Calculated properties

r²SCAN run on amorphous InGaZnO4 quenched at 270 K/ps, O atom (bonded to 3 In and 1 Zn; 3.16 Å from the defect) at interstitial H (charge +1; as a hydroxyl; nearest metals Zn at 2.4 Å, In at 2.6 Å, Ga at 2.6 Å, In at 2.8 Å and In at 2.9 Å) (remark: not checked against measurements; a learned potential made the glass; without the cell's charged background, about 0.2 eV higher per unit of positive charge; with the core hole its sign may differ) finished: initial-state ΔBE(O 1s) vs. the O mean in the defect-free film = 0.24 eV, O 1s BE shift (initial state only, same atom, defective minus pristine) = 0.07 eV